Simulation summary

1. cubic AuYCa₂O₆ (Fm3̄m): DFT-LDA formation energy -2.3 eV per atom
2. orthorhombic ordered LuZnAl₂Si₀.₅Ge₀.₅ (Amm2): r²SCAN formation energy -0.3 eV per atom
3. Cd3S2Se (Cmc21): GGA-PBEsol formation energy -0.6 eV per atom
4. Ru2Ir (P-6m2): r²SCAN formation energy 0.0 eV per atom
5. monoclinic K₂PBr₅ (C2): r²SCAN formation energy -1.2 eV per atom
6. Ta2MoSi2 (P4/mbm): GGA-PBEsol formation energy -0.5 eV per atom
7. tetragonal Cd₂AsBr (I4̄2d): HSE formation energy -0.5 eV per atom
8. orthorhombic Zn₂OS (Pmmn): RPA@r2SCAN formation energy -1.2 eV per atom
9. orthorhombic AgCoEr (Imma): GGA-PBEsol formation energy -0.1 eV per atom
10. orthorhombic Ni₉FeV₂ (Immm): r²SCAN formation energy -0.2 eV per atom
11. Ta2W3C2N3 (P3m1): r²SCAN formation energy -0.6 eV per atom
12. AlTe (R-3m): DFT-LDA formation energy -0.3 eV per atom
13. orthorhombic Al₃Co₃V₂NbLi₃ (Imm2): GGA-PBEsol formation energy -0.3 eV per atom
14. CaNi2Al (R-3m): rSCAN formation energy -0.4 eV per atom
15. trigonal MoTiSi₃C₅ (P3m1): MS2 (remark: doubtful: it includes the strain energy of another functional's geometry) formation energy 0.1 eV per atom
16. trigonal Zr₂O (P3̄1m): rev-vdW-DF2 (remark: doubtful: it includes the strain energy of another functional's geometry) formation energy -2.0 eV per atom
17. monoclinic Cd₂PCl₂ (C2/m): GGA-PBEsol formation energy -0.7 eV per atom
18. Cd5S4Se (Cm): vdW-DF3-opt2 (remark: doubtful: it includes the strain energy of another functional's geometry) formation energy -0.7 eV per atom
19. PbHfO3 (Ima2): GGA-PBEsol formation energy -2.6 eV per atom
20. orthorhombic VMgLiO₄ (Cmcm): MS1 formation energy -2.6 eV per atom
21. TiGe (P213): HSE formation energy -0.5 eV per atom
22. trigonal AlLaGe₂ (P3̄m1): PET-MAD-S 1.6 (machine-learned potential) formation energy -0.6 eV per atom
23. BeZnGeTe4 (I-4): r²SCAN formation energy -0.3 eV per atom
24. InAl5AsSb5 (P3m1): r²SCAN formation energy -0.3 eV per atom